First-principles data

PET-OMAD-S (machine-learned potential) gives a (101) slab of Al₄Zn₄Mg₅ in I4/m (t_film = 3.8 Å) a surface energy σ of 1.0 J m⁻².